DFT results

* amorphous mixed oxide of indium, gallium and zinc in the atomic proportions 4:2:3, O atom (bonded to 1 In, 1 Ga and 2 Zn; 3.80 Å from the defect) at interstitial H (charge +1; as a hydroxyl; nearest metals Zn at 2.3 Å, Zn at 2.6 Å, Zn at 2.7 Å, In at 2.8 Å and In at 2.8 Å): DFT (r2SCAN) (remark: such values missed their lab check; a learned potential made the glass) ¹⁷O quadrupolar coupling constant C_Q -1.68 MHz, quadrupole asymmetry parameter η 0.63